We ran vdW-DF-C09 on the (10-10) surface of AuZn5 in P-62m (4.1 Å film) and found that its workfunction is 3.20 eV.